Compound & Theory & Remark & Minimum energy thermochemically required for the reaction at 0 K [eV] \\
\hline
gas-phase dissociative electron attachment e⁻ + ZnCpCl → ZnCl⁻ + Cp & CCSD(T)//ωB97X-D3(BJ) & not checked against measurements & 1.09 \\